We ran r²SCAN+rVV10 on Hf₀.₅Zr₀.₅O₂:Ti (Pca2₁, Ti on 12.5% of cation sites) ((001) film, -2% epitaxial strain, one Hf₁₄Zr₁₄Ti₄O₆₄ SQS supercell) and found that its mean net Bader charge of Ti is 2.36 e, its mean net Bader charge of Hf is 2.72 e, its mean net Bader charge of Zr is 2.69 e and its mean net Bader charge of O is -1.33 e.